one Cl atom on free-standing monolayer h-BN with a four-atom hole (one B and its three neighbours); HSE06-D3(BJ) on r2SCAN+rVV10 geometries (remark: r2SCAN+rVV10 missed the one such barrier measured; bonds of the sheet break open; partly strain, at r2SCAN+rVV10's lattice constant); energy relative to the free atom (at the transition state for passing through): -1.41 eV; energy relative to ½ Cl2 (at the transition state for passing through): -0.09 eV; energy relative to an adatom on the pristine sheet (at the transition state for passing through): -0.91 eV
one Ni atom on free-standing monolayer h-BN with a four-atom hole (one N and its three neighbours) whose 6 rim atoms each carry one H; r2SCAN+rVV10 (remark: this method missed its lab check); energy relative to the free atom (at the transition state for passing through): -0.22 eV; energy relative to an adatom on the pristine sheet (at the transition state for passing through): 0.43 eV